DFT results

Within r2SCAN+rVV10, BiAlSe2F4 (P21) is found to have a density of 5.62 g/cm³, an energy above competing phases of 135 meV/atom and a cohesive energy of 4.26 eV/atom. Mn$_2$FeN$_2$ (I4/mmm) was studied in DFT (r2SCAN), where its density equals 6.25 g/cm³, its cohesive energy equals 4.60 eV/atom and its states at Fermi level equals 0.26 per eV per atom. Within DFT (r2SCAN), Li$_2$Y$_2$FeS$_5$ (Cm) is found to have an energy of formation of -1.78 eV/atom. Ge$_2$S$_3$F$_2$ (P$\bar{3}$c1) was studied in r2SCAN+rVV10, where its volume equals 22.1 Å³/atom. Within rev-vdW-DF2, Bi$_2$Mg$_9$Te$_6$ (C2) is found to have a calculated least direct gap of 1.28 eV. CrRu$_2$Rh$_2$ (Cmcm) was studied in DFT (r2SCAN), where its energy of formation equals -0.06 eV/atom. Within DFT (r2SCAN), Fe$_3$CoAl$_6$ (P4/mmm) (remark: the magnetic order is undecided) is found to have a largest atomic moment of 2.05 μB, a magnetisation of 0.10 T, a size of the spin polarisation at Fermi level of 55 % and a lead of parallel spins over the best other order of -3 meV per magnetic atom. Within HSEsol, Ag3VO4 (P212121) is found to have an energy of formation of -1.10 eV/atom.